{"compound": "amorphous InGaZnO4 of low density (4.75 g/cm³)", "system": "Ga atom (neighbours O at 1.81, 1.82 and 1.84 Å; nearest metal In at 3.03 Å; 2.0 Å from the defect) at an O vacancy (charge +1; the missing O was bonded to 2 In and 1 Ga; nearest metals In at 1.8 Å, Ga at 2.0 Å, Zn at 3.0 Å, In at 3.1 Å and Ga at 3.4 Å)", "method": "DFT-r2SCAN", "remark": "not checked against measurements; a learned potential made the glass; this method's Ga and In couplings were 30 to 70% too small in two measured radicals; the isotropic part lacks core polarization; this form is never the stable one in HSE06", "isotropic hyperfine coupling a_iso of gallium-69 [MHz]": 734, "smallest-magnitude ⁶⁹Ga A-tensor principal value [MHz]": 681, "⁶⁹Ga hyperfine principal value (intermediate in magnitude) [MHz]": 682, "largest-magnitude principal value of the ⁶⁹Ga hyperfine tensor [MHz]": 839}
{"compound": "Ga2O3 in the amorphous phase", "system": "Ga atom (neighbours O at 1.85, 1.89, 1.93 and 1.97 Å; nearest metal Ga at 2.87 Å; 2.0 Å from the defect) at an O vacancy (charge +1; the missing O was bonded to 3 Ga; nearest metals Ga at 1.7 Å, Ga at 2.0 Å, Ga at 2.3 Å, Ga at 3.1 Å and Ga at 3.6 Å)", "method": "LAK on r2SCAN geometries", "remark": "not checked against measurements; a learned potential made the glass; the isotropic part lacks core polarization; this form is never the stable one in HSE06", "isotropic hyperfine coupling a_iso of gallium-69 [MHz]": 226, "smallest-magnitude ⁶⁹Ga A-tensor principal value [MHz]": 208, "⁶⁹Ga hyperfine principal value (intermediate in magnitude) [MHz]": 210, "largest-magnitude principal value of the ⁶⁹Ga hyperfine tensor [MHz]": 261}
{"compound": "a-Ga-Zn-O (cation ratio Ga:Zn = 5:1)", "system": "Ga atom (neighbours O at 1.86, 1.92, 1.92, 2.04 and 2.13 Å; nearest metal Ga at 3.01 Å; 4.83 Å from the defect) at an O vacancy holding two H (charge +1; as H2; the missing O was bonded to 3 Ga; nearest metals Ga at 1.7 Å, Ga at 2.6 Å, Ga at 2.8 Å, Ga at 2.9 Å and Ga at 3.4 Å)", "method": "LAK on r2SCAN geometries", "remark": "not checked against measurements; a learned potential made the glass; the isotropic part lacks core polarization; this form is never the stable one in HSE06", "isotropic hyperfine coupling a_iso of gallium-69 [MHz]": 61.7, "smallest-magnitude ⁶⁹Ga A-tensor principal value [MHz]": 59.5, "⁶⁹Ga hyperfine principal value (intermediate in magnitude) [MHz]": 59.8, "largest-magnitude principal value of the ⁶⁹Ga hyperfine tensor [MHz]": 65.9}